Calculated properties

We ran HISS on the (100) facet of tetragonal Cs₂AuMnBr₆ [I4/mmm] (11.6 Å thin film) and found that its largest spin moment on one atom is 4.182 μB.
When V_P× (site 2 of 2) in rhombohedral Ga₇P₆As [R3] (28-site supercell) is calculated with r2SCAN, the computed widest gap near the Fermi level is 1.031 eV.